Computed values

r²SCAN gives AgCs2H6Rh (P-3m1, #164) a me* of 1.70 m0.